{"formula": "YCuO2(10-10) (P63/mmc)/SrSiO3(100) (C2/c), coincidence cell 2", "xc": "r²SCAN+rVV10", "work of separation [J/m2]": 0.719, "shortest interfacial contact distance [Å]": 2.37, "interface dipole (ID) [eV]": 1.91}
{"formula": "In(110) (I4/mmm)/ErMg(100) (Pm-3m)", "xc": "r²SCAN+rVV10", "work of separation [J/m2]": 2.34, "shortest interfacial contact distance [Å]": 3.03, "work function of In minus that of ErMg [eV]": 0.984}